Compound	Theory	Remark	Result
loss of one H atom from adsorbed CHC(C)O to the Mo(111) surface, leaving CC(C)O* and H*	rev-vdW-DF2	-	C-H bond length in the transition state (breaking bond) 1.60 Å; rigid-slab imaginary frequency at the first-order saddle point, given as a positive number 878 cm-1; net Bader charge on the adsorbate in the activated complex -2.44 e; change in forward activation energy on including zero-point energy -0.12 eV
the reaction Ti(N(CH3)2)2* → Ti(CH3NCH2)(N(CH3)2)* + H* on Si-terminated C54-TiSi2(111)	rev-vdW-DF2	the barrier may be too low, as DFT didn't follow the whole path	C-H bond length in the transition state (breaking bond) 1.65 Å; rigid-slab imaginary frequency at the first-order saddle point, given as a positive number 975 cm-1; net Bader charge on the adsorbate in the activated complex -0.55 e; change in forward activation energy on including zero-point energy -0.16 eV
surface reaction CH$_{3}$CHCO(ads) + O(ads) → CH$_{2}$CHCO(ads) + OH(ads) on Co(0001)	rev-vdW-DF2	-	C-H bond length in the transition state (breaking bond) 1.50 Å; r(H···O) of the newly forming bond in the transition structure 1.27 Å; rigid-slab imaginary frequency at the first-order saddle point, given as a positive number 1523 cm-1; net Bader charge on the adsorbate in the activated complex -1.48 e; change in forward activation energy on including zero-point energy -0.19 eV
H abstraction from adsorbed cyclo[CH$_{2}$CH$_{2}$CH$_{2}$CH$_{2}$CHCH] giving adsorbed cyclo[CH$_{2}$CH$_{2}$CH$_{2}$CHCHCH] and adsorbed H on Ru/Si-terminated CsCl-type RuSi(110)	rev-vdW-DF2	-	C-H bond length in the transition state (breaking bond) 1.73 Å; rigid-slab imaginary frequency at the first-order saddle point, given as a positive number 668 cm-1; net Bader charge on the adsorbate in the activated complex -0.21 e; change in forward activation energy on including zero-point energy -0.14 eV
loss of one H atom from adsorbed CH$_{3}$CH$_{2}$I to the Ru(0001) surface, leaving CH$_{2}$CH$_{2}$I* and H*	rev-vdW-DF2	the saddle is mainly another motion than the bond's breaking; a reactant or product has no intact minimum; further bonds break past the saddle	C-H bond length in the transition state (breaking bond) 1.17 Å; rigid-slab imaginary frequency at the first-order saddle point, given as a positive number 97 cm-1; net Bader charge on the adsorbate in the activated complex 0.02 e; change in forward activation energy on including zero-point energy -0.09 eV
CH$_{3}$NC(CH$_{2}$)N(ads) → CH$_{2}$NC(CH$_{2}$)N(ads) + H(ads) on Si-terminated NiSi$_{2}$(111)	rev-vdW-DF2	-	C-H bond length in the transition state (breaking bond) 1.89 Å; rigid-slab imaginary frequency at the first-order saddle point, given as a positive number 451 cm-1; net Bader charge on the adsorbate in the activated complex -2.25 e; change in forward activation energy on including zero-point energy -0.20 eV
the reaction CH2CH* → CH2C* + H* on Si-terminated PtSi(011) (axes b < a < c)	rev-vdW-DF2	-	C-H bond length in the transition state (breaking bond) 1.91 Å; rigid-slab imaginary frequency at the first-order saddle point, given as a positive number 980 cm-1; net Bader charge on the adsorbate in the activated complex -1.15 e; change in forward activation energy on including zero-point energy -0.21 eV
CH$_{3}$CH(CH$_{3}$)CH$_{3}$(ads) → CH$_{3}$CH(CH$_{2}$)CH$_{3}$(ads) + H(ads) on Al-terminated γ-TiAl(110)	rev-vdW-DF2	-	C-H bond length in the transition state (breaking bond) 1.55 Å; rigid-slab imaginary frequency at the first-order saddle point, given as a positive number 1346 cm-1; net Bader charge on the adsorbate in the activated complex -0.76 e; change in forward activation energy on including zero-point energy -0.18 eV
surface reaction CH$_{3}$C(ads) + O(ads) → CH$_{2}$C(ads) + OH(ads) on Ir(111)	rev-vdW-DF2	-	C-H bond length in the transition state (breaking bond) 1.36 Å; r(H···O) of the newly forming bond in the transition structure 1.39 Å; rigid-slab imaginary frequency at the first-order saddle point, given as a positive number 1474 cm-1; net Bader charge on the adsorbate in the activated complex -0.89 e; change in forward activation energy on including zero-point energy -0.15 eV
CH$_{2}$NH(ads) → CHNH(ads) + H(ads) on Si-terminated NbSi$_{2}$(10$\bar{1}$2)	rev-vdW-DF2	-	C-H bond length in the transition state (breaking bond) 1.71 Å; rigid-slab imaginary frequency at the first-order saddle point, given as a positive number 946 cm-1; net Bader charge on the adsorbate in the activated complex -1.71 e; change in forward activation energy on including zero-point energy -0.16 eV
loss of one H atom from adsorbed C$_{2}$H$_{5}$ to the Cu(111) surface, leaving C$_{2}$H$_{4}$* and H*	rev-vdW-DF2	-	C-H bond length in the transition state (breaking bond) 1.56 Å; rigid-slab imaginary frequency at the first-order saddle point, given as a positive number 988 cm-1; net Bader charge on the adsorbate in the activated complex -0.22 e; change in forward activation energy on including zero-point energy -0.14 eV
reaction W((CH3)3CN)2(N(CH3)2)2* + O* → W(CH3C(CH2)(CH3)N)((CH3)3CN)(N(CH3)2)2* + OH* on W(110)	rev-vdW-DF2	-	C-H bond length in the transition state (breaking bond) 1.46 Å; r(H···O) of the newly forming bond in the transition structure 1.23 Å; rigid-slab imaginary frequency at the first-order saddle point, given as a positive number 1291 cm-1; net Bader charge on the adsorbate in the activated complex -2.34 e; change in forward activation energy on including zero-point energy -0.16 eV
splitting of cyclo[CH$_{2}$CH$_{2}$CH$_{2}$CHCH] into cyclo[CH$_{2}$CH$_{2}$CHCHCH] and atomic hydrogen on silicon-terminated tetragonal MoSi$_{2}$(112) (all species adsorbed)	rev-vdW-DF2	-	C-H bond length in the transition state (breaking bond) 1.45 Å; rigid-slab imaginary frequency at the first-order saddle point, given as a positive number 828 cm-1; net Bader charge on the adsorbate in the activated complex -0.82 e; change in forward activation energy on including zero-point energy -0.19 eV
the reaction CH3CHCH* → CH3CCH* + H* on Si-terminated MnP-type RhSi(011) (axes b < a < c)	rev-vdW-DF2	-	C-H bond length in the transition state (breaking bond) 1.54 Å; rigid-slab imaginary frequency at the first-order saddle point, given as a positive number 1044 cm-1; net Bader charge on the adsorbate in the activated complex -1.30 e; change in forward activation energy on including zero-point energy -0.19 eV
*Ni(CH$_{2}$CHCH$_{2}$) → *Ni(CH$_{2}$CHCH) + *H on the Ni/Si-terminated NiSi(111) facet	rev-vdW-DF2	the barrier may be too low, as DFT didn't follow the whole path	C-H bond length in the transition state (breaking bond) 1.75 Å; rigid-slab imaginary frequency at the first-order saddle point, given as a positive number 866 cm-1; net Bader charge on the adsorbate in the activated complex -0.96 e; change in forward activation energy on including zero-point energy -0.16 eV
*CHOH → *COH + *H on the Al/Ir-terminated IrAl(110) facet	rev-vdW-DF2	-	C-H bond length in the transition state (breaking bond) 1.30 Å; rigid-slab imaginary frequency at the first-order saddle point, given as a positive number 298 cm-1; net Bader charge on the adsorbate in the activated complex -0.25 e; change in forward activation energy on including zero-point energy -0.12 eV
elementary step CH$_{2}$* → CH* + H* on the Si-terminated (210) surface of TiSi (cell with b < c < a)	rev-vdW-DF2	-	C-H bond length in the transition state (breaking bond) 1.65 Å; rigid-slab imaginary frequency at the first-order saddle point, given as a positive number 1057 cm-1; net Bader charge on the adsorbate in the activated complex -1.45 e; change in forward activation energy on including zero-point energy -0.14 eV
reaction CHNH2* → CNH2* + H* on Si-terminated ZrSi2(021) (axes c < a < b)	rev-vdW-DF2	-	C-H bond length in the transition state (breaking bond) 1.59 Å; rigid-slab imaginary frequency at the first-order saddle point, given as a positive number 1173 cm-1; net Bader charge on the adsorbate in the activated complex -1.32 e; change in forward activation energy on including zero-point energy -0.16 eV
C$_{2}$H$_{2}$(ads) → CHC(ads) + H(ads) on Al-terminated Al$_{3}$Ti(110)	rev-vdW-DF2	-	C-H bond length in the transition state (breaking bond) 1.72 Å; rigid-slab imaginary frequency at the first-order saddle point, given as a positive number 777 cm-1; net Bader charge on the adsorbate in the activated complex -2.53 e; change in forward activation energy on including zero-point energy -0.19 eV
CH$_{2}$CHCH(a) → CHCHCH(a) + H(a) on the Al-terminated (001) face of θ-CuAl$_{2}$	rev-vdW-DF2	-	C-H bond length in the transition state (breaking bond) 1.65 Å; rigid-slab imaginary frequency at the first-order saddle point, given as a positive number 907 cm-1; net Bader charge on the adsorbate in the activated complex -2.32 e; change in forward activation energy on including zero-point energy -0.19 eV
decomposition of adsorbed cyclo[CH$_{2}$CH$_{2}$CHCHCH] to adsorbed cyclopentadiene and an adsorbed hydrogen atom on the N/Ti-terminated (100) face of TiN	rev-vdW-DF2	-	C-H bond length in the transition state (breaking bond) 1.94 Å; rigid-slab imaginary frequency at the first-order saddle point, given as a positive number 287 cm-1; net Bader charge on the adsorbate in the activated complex -0.51 e; change in forward activation energy on including zero-point energy -0.15 eV
cyclo[C(CHCH$_{2}$)CHCHCHCH]* + * → cyclo[C(CHCH)CHCHCHCH]* + H* on CoAl(110) (Al/Co-terminated)	rev-vdW-DF2	-	C-H bond length in the transition state (breaking bond) 1.68 Å; rigid-slab imaginary frequency at the first-order saddle point, given as a positive number 710 cm-1; net Bader charge on the adsorbate in the activated complex -1.48 e; change in forward activation energy on including zero-point energy -0.17 eV
the reaction CH3O* → HCHO* + H* on Rh(111)	rev-vdW-DF2	-	C-H bond length in the transition state (breaking bond) 1.48 Å; rigid-slab imaginary frequency at the first-order saddle point, given as a positive number 764 cm-1; net Bader charge on the adsorbate in the activated complex -0.35 e; change in forward activation energy on including zero-point energy -0.16 eV